First-principles data

compound; space group; case; method; remark; result
SnSbBS4; P2_1; (001) slab, SbS-terminated, with BS beneath; r²SCAN+rVV10; -; "Δz of surface Sb (positive away from the slab center) -0.01 Å; Δz of surface S (positive away from the slab center) 0.02 Å"
Hf2TiN2 (hafnium titanium nitride); C2/m; single zirconium impurity atom; DFT-r2SCAN; it replaces Hf; "enthalpy of dissolution per solute atom at saturation -0.07 eV; solute relaxation volume 1.2 Å³ per solute atom"
HfO2 (hafnium oxide); Pca2_1; Sc substitutional on Hf paired with a Sr substitutional on Hf; DFT-r2SCAN; -; "metastable E(1−/2−) - E_VBM 0.77 eV; metastable E(2−/3−) - E_VBM 0.79 eV"
K2Te3 (potassium telluride); Pnma; K vacancy defect, at the allowed chemical potentials that minimize its formation energy; r²SCAN+rVV10 with HSE06 band edges; further charges may be stable; defect formation energy with EF halfway between the VBM and CBM 0.54 eV